{"compound": "Au₅Mo", "space_group": "#65", "method": "r2SCAN", "remark": "not the ground state", "N(E) within ~0.2 eV of EF [states/eV per atom]": 0.487, "electron spin polarization in an energy window around EF [%]": 8.21, "highest spin moment of any atom [μB]": 2.559}
{"compound": "AgZnSc₂", "space_group": "#225", "method": "SOGGA", "N(E) within ~0.2 eV of EF [states/eV per atom]": 0.885, "mean Fermi speed [10⁵ m/s]": 3.788}
{"compound": "MoSi₂C₃", "space_group": "#156", "method": "WC", "N(E) within ~0.2 eV of EF [states/eV per atom]": 0.242}
{"compound": "PtBaS", "space_group": "#194", "method": "PBEsol", "N(E) within ~0.2 eV of EF [states/eV per atom]": 0.158}
{"compound": "SbO₂At", "space_group": "#63", "method": "r2SCAN+D3(BJ)", "N(E) within ~0.2 eV of EF [states/eV per atom]": 0.307}
{"compound": "AlNi₂Si₂", "space_group": "#164", "method": "optB86b-vdW", "N(E) within ~0.2 eV of EF [states/eV per atom]": 0.281}
{"compound": "NbO (niobium monoxide)", "space_group": "#129", "method": "r2SCAN", "N(E) within ~0.2 eV of EF [states/eV per atom]": 0.706, "mean Fermi speed [10⁵ m/s]": 3.545}
{"compound": "Ga₂Ni₄ScY", "space_group": "#187", "method": "AM05", "N(E) within ~0.2 eV of EF [states/eV per atom]": 0.626}
{"compound": "cubic tetranickel nitride", "system": "biaxially strained by +1.2% in the (001) plane", "method": "LDA", "N(E) within ~0.2 eV of EF [states/eV per atom]": 1.671, "electron spin polarization in an energy window around EF [%]": -48.70, "highest spin moment of any atom [μB]": 0.625}
{"compound": "Ag₃Si₂", "space_group": "#166", "system": "in the Cu₃Si₂ lattice", "method": "PBEsol", "N(E) within ~0.2 eV of EF [states/eV per atom]": 0.241}
{"compound": "Sn₂Cu", "space_group": "#225", "method": "LDA", "remark": "doubtful", "N(E) within ~0.2 eV of EF [states/eV per atom]": 0.466, "mean Fermi speed [10⁵ m/s]": 11.10}
{"compound": "rock-salt hafnium monocarbide", "system": "biaxially strained by +2% in the (111) plane", "method": "HISS+SOC", "N(E) within ~0.2 eV of EF [states/eV per atom]": 0.092, "E(ε) − E(0) [meV/atom]": 17.81, "direction-averaged in-plane stress σip (positive for tension) [GPa]": 11.23}
{"compound": "TaNbRu4Ni2", "space_group": "I4/mmm", "method": "mBEEF", "N(E) within ~0.2 eV of EF [states/eV per atom]": 0.747}
{"compound": "In₂Ag₃Ge", "space_group": "#191", "method": "HSE06", "N(E) within ~0.2 eV of EF [states/eV per atom]": 0.375}
{"compound": "SnAgPd₂", "space_group": "#123", "system": "in the Au₂AgSn lattice", "method": "vdW-DF3-opt2", "N(E) within ~0.2 eV of EF [states/eV per atom]": 0.423}
{"compound": "AlWV", "space_group": "#107", "method": "HSE06", "N(E) within ~0.2 eV of EF [states/eV per atom]": 0.322, "mean Fermi speed [10⁵ m/s]": 4.266}
{"compound": "InIr₃", "space_group": "#221", "method": "SG4", "N(E) within ~0.2 eV of EF [states/eV per atom]": 1.029, "G_VRH [GPa]": 98.89, "VRH Young's modulus [GPa]": 265.9, "C11 [GPa]": 358.4, "C12 [GPa]": 247.6, "C44 [GPa]": 145.7}
{"compound": "Ir₂HfSc₂", "space_group": "#164", "system": "uniaxial [112̄0] strain of +0.75%", "method": "HSE06", "N(E) within ~0.2 eV of EF [states/eV per atom]": 0.500, "E(ε) − E(0) [meV/atom]": 0.511, "uniaxial stress (tension positive) [GPa]": 0.956}
{"compound": "GaCoFeTi", "space_group": "#216", "method": "PBEsol", "N(E) within ~0.2 eV of EF [states/eV per atom]": 0.192, "mean Fermi speed [10⁵ m/s]": 2.343, "G_VRH [GPa]": 124.2, "VRH Young's modulus [GPa]": 312.6, "C11 [GPa]": 364.1, "C12 [GPa]": 141.2}
{"compound": "Zr₄CN₃", "space_group": "#65", "method": "vdW-DF3-opt2", "N(E) within ~0.2 eV of EF [states/eV per atom]": 0.302}
{"compound": "Au₂Ba", "space_group": "#191", "method": "PBEsol", "N(E) within ~0.2 eV of EF [states/eV per atom]": 0.353}
{"compound": "ZnIr2Ga", "space_group": "Fm-3m", "system": "on the lattice of ZnCo2Ga", "method": "MS2", "N(E) within ~0.2 eV of EF [states/eV per atom]": 0.184, "mean Fermi speed [10⁵ m/s]": 11.82}
{"compound": "Al₃WHf₂", "space_group": "#166", "system": "uniaxial [0001] strain of -1.5%", "method": "HSE06", "N(E) within ~0.2 eV of EF [states/eV per atom]": 0.427, "E(ε) − E(0) [meV/atom]": 3.044, "uniaxial stress (tension positive) [GPa]": -3.774}
{"compound": "fluorite-type purple gold", "system": "biaxially strained by -1% in the (111) plane", "method": "HSE06", "N(E) within ~0.2 eV of EF [states/eV per atom]": 0.264, "mean Fermi speed [10⁵ m/s]": 12.24, "E(ε) − E(0) [meV/atom]": 1.546, "direction-averaged in-plane stress σip (positive for tension) [GPa]": -1.412}
{"compound": "Ir₄CaSrGe₄", "space_group": "#65", "system": "ε_biax = +1.5% in the (001) plane, all other strains zero", "method": "r2SCAN", "N(E) within ~0.2 eV of EF [states/eV per atom]": 0.252, "E(ε) − E(0) [meV/atom]": 6.920, "direction-averaged in-plane stress σip (positive for tension) [GPa]": 3.815}
{"compound": "NiAg₂Si", "space_group": "#194", "method": "LDA", "N(E) within ~0.2 eV of EF [states/eV per atom]": 0.461}
{"compound": "V2Tl", "space_group": "I4/mmm", "method": "HSE06", "N(E) within ~0.2 eV of EF [states/eV per atom]": 0.444, "mean Fermi speed [10⁵ m/s]": 5.577}
{"compound": "CuAl₂W", "space_group": "#123", "system": "in the WPt₂Cu lattice", "method": "LDA", "N(E) within ~0.2 eV of EF [states/eV per atom]": 0.516}
{"compound": "TaNb3W2C3", "space_group": "P3m1", "method": "HSE06", "N(E) within ~0.2 eV of EF [states/eV per atom]": 0.311}
{"compound": "TiNbAlN", "space_group": "P-6m2", "method": "MS-B86bl", "N(E) within ~0.2 eV of EF [states/eV per atom]": 0.442}
{"compound": "Ni₂LiP₂", "space_group": "#139", "system": "ε_biax = +4.5% in the (001) plane, all other strains zero", "method": "r2SCAN", "N(E) within ~0.2 eV of EF [states/eV per atom]": 0.519, "E(ε) − E(0) [meV/atom]": 40.28, "direction-averaged in-plane stress σip (positive for tension) [GPa]": 10.15}
{"compound": "RuGe₂", "space_group": "#12", "system": "external pressure of 20 GPa", "method": "LDA", "N(E) within ~0.2 eV of EF [states/eV per atom]": 0.189}